Computed values

MS2 predicts that Ag2 Sc1 [I4/mmm, No. 139] has a unit-cell edge length a of 3.511 Å and a lattice parameter c of 8.891 Å. Experimentally, Ag2 Sc1 (I4/mmm) has a = 3.519, c = 8.992 Å (MoSi2 type).
GGA-PBEsol predicts that Co3 Nb1 [P6$_{3}$mc, No. 186] has a spin moment of niobium of 0.18 Bohr magnetons and a spin moment of cobalt of 1.33 Bohr magnetons.